When tetragonal PtPdEuAs<sub>2</sub> [P4/nmm, tetragonal] is calculated with DFT (PBE) (remark: doubtful), the density of states within about 0.2 eV of the Fermi energy is 0.969 states/eV per atom and the spin polarization near the Fermi level is 53.62 %.

When Cd2Zn2S3Se [P3m1] (+1.5% uniaxial strain along [0001], other dimensions held) is calculated with PBE+D4, the E<sub>strain</sub> is 1.744 meV/atom and the applied uniaxial stress (σ > 0 for tension) is 1.681 GPa.

When tetragonal In<sub>2</sub>SrSi<sub>2</sub> [I4/mmm, tetragonal] is calculated with PET-OMat-S (machine-learned potential), the C<sub>11</sub> is 48.50 GPa, the C<sub>12</sub> is 53.38 GPa, the C<sub>13</sub> is 40.79 GPa, the C<sub>33</sub> is 54.04 GPa and the C<sub>44</sub> is 1.74 GPa.

We ran DFT-LDA on orthorhombic TaW<sub>3</sub>Se<sub>4</sub>Te<sub>4</sub> [Pmm2, orthorhombic] and found that its density of states within about 0.4 eV of the Fermi energy is 0.266 states/eV per atom.